[r²SCAN] Mn16Rh15HgSi16 (manganese rhodium mercury silicide) (space group Cm, #8): E_f = -0.65 eV/atom
[r²SCAN] Ni3RuGe2 (nickel ruthenium germanide) (space group Pmc21, #26), (130) face, no spin: surface energy σ = 1.87 J/m2
[r2SCAN+rVV10] InSb3Te6 (space group R-3m, #166): total magnetic moment per atom = 0.00 μB per atom
[r2SCAN+rVV10] MgHg2CdSe4 (magnesium mercury cadmium selenide) (space group I-42m, #121), (001) face: E_ads of H2O (this calculation's functional) = -0.51 eV
[r2SCAN+rVV10] Sr-In compound SrIn (space group Fdd2, #43): modulus of rigidity (G) = 21 GPa, tensile modulus = 51 GPa
[r²SCAN] Ni4GaGe (nickel gallium germanide) (space group Pmc21, #26): total magnetic moment per atom = 0.00 μB per atom
[r2SCAN+rVV10] La-Sn compound LaSn2 (space group Cmmm, #65): volume per atom = 29.1 A^3/atom
[r²SCAN] Bi2Au4O5 (space group Pnna), (010) surface (remark: may be polar): surface energy σ = 0.55 J/m2
[HSE06] CaAl2O4 (space group P21): calculated direct gap Eg^dir = 6.17 eV
[r²SCAN] ThMgPb (space group I4/mmm): volume per atom = 28.0 A^3/atom
[the study of doping limits (r2SCAN, against HSE06's band edges)] CdAg2GeSeS3 (space group Cm, #8): n-type doping limit below the conduction band minimum = 0.26 eV, p-type doping limit above the VBM = 0.35 eV
[r²SCAN] Hf12TiN7 (hafnium titanium nitride) (space group R-3, #148), (10-11) face: surface energy σ = 2.06 J/m2